Computed values

orthorhombic Y₃Ir₂Si₂ [Pbcm] | r2SCAN meta-GGA | net spin moment 0.08 Bohr magnetons per atom
Mn19Ge12 [C2] | r2SCAN meta-GGA | net spin moment 1.66 Bohr magnetons per atom
trigonal AgPuF₆ [P3̄1c] | r2SCAN meta-GGA | net spin moment 0.38 Bohr magnetons per atom
monoclinic Rb₃GdAs₂S₈ [C2/c] | r²SCAN+rVV10 | net spin moment 0.50 Bohr magnetons per atom
monoclinic Y₃Ga₃Al [C2/m] | r2SCAN meta-GGA | net spin moment 0.18 Bohr magnetons per atom
TaNi15Zn4 [P4/mmm] | r2SCAN meta-GGA | net spin moment 0.26 Bohr magnetons per atom
monoclinic Na₃Np₂HfS₆ [C2/m] | r2SCAN meta-GGA | net spin moment 0.00 Bohr magnetons per atom
cubic ScNbFe₂ [Fm3̄m] | r2SCAN meta-GGA | net spin moment 0.00 Bohr magnetons per atom
monoclinic Cs₂CrPu₂S₆ [C2/m] | r²SCAN+rVV10 | net spin moment 1.09 Bohr magnetons per atom
orthorhombic LaMnNi₄ [Cmmm] | r2SCAN meta-GGA | net spin moment 0.82 Bohr magnetons per atom
Mn2ScS4 [P41] | r2SCAN meta-GGA | net spin moment 0.00 Bohr magnetons per atom
tetragonal Cr₉CoB₆ [I4/m] | r2SCAN meta-GGA | net spin moment 0.00 Bohr magnetons per atom
monoclinic TiV₃O₈ [Cc] | r²SCAN+U | net spin moment 0.25 Bohr magnetons per atom
tetragonal Rb₂PuBr₆ [P4/mnc] | r²SCAN+rVV10 | net spin moment 0.44 Bohr magnetons per atom
Sc4CoCu2Ga [R-3m] | r2SCAN meta-GGA | net spin moment 0.01 Bohr magnetons per atom
cubic LaNi₄Zn [F4̄3m] | r2SCAN meta-GGA | net spin moment 0.13 Bohr magnetons per atom
monoclinic Sr₆Ge₂NS [P2₁/c] | r²SCAN+rVV10 | net spin moment 0.10 Bohr magnetons per atom
monoclinic Ac₂AlVO₆ [C2/m] | r²SCAN+U | net spin moment 0.00 Bohr magnetons per atom
BaEuAg2P2 [P-3m1] | r2SCAN meta-GGA | net spin moment 1.17 Bohr magnetons per atom
orthorhombic Rb₂WF₇ [Pmn2₁] | r²SCAN+U | net spin moment 0.10 Bohr magnetons per atom
Ba2CuPuO6 [I4/m] | r²SCAN+U | net spin moment 0.00 Bohr magnetons per atom
monoclinic KSr₂PuO₆ [P2₁/c] | r²SCAN+U | net spin moment 0.10 Bohr magnetons per atom
hexagonal Y₈AgIn₃ [P6₃mc] | r2SCAN meta-GGA | net spin moment 0.00 Bohr magnetons per atom
triclinic Sr₂MnN₃ [P1̄] | r2SCAN meta-GGA | net spin moment 0.00 Bohr magnetons per atom
monoclinic Y₂Mn₄Zn₃C₃ [C2/c] | r2SCAN meta-GGA | net spin moment 0.00 Bohr magnetons per atom
HfNb3Co8 [P3m1] | r2SCAN meta-GGA | net spin moment 1.00 Bohr magnetons per atom
orthorhombic Rb₃Np₂S₇ [Cmmm] | r²SCAN+rVV10 | net spin moment 0.00 Bohr magnetons per atom
Y4Mg5Zr [P4/mmm] | r2SCAN meta-GGA | net spin moment 0.06 Bohr magnetons per atom
rhombohedral Zr₂NiAl₃ [R3̄m] | r2SCAN meta-GGA | net spin moment 0.00 Bohr magnetons per atom
monoclinic NaTi₂I₆ [C2] | r²SCAN+U+rVV10 | net spin moment 0.33 Bohr magnetons per atom
rhombohedral Sc₄Co₂Ni [R3̄m] | r2SCAN meta-GGA | net spin moment 0.00 Bohr magnetons per atom
rhombohedral Na₃LiNp₃Se₈ [R3̄m] | r²SCAN+rVV10 | net spin moment 0.00 Bohr magnetons per atom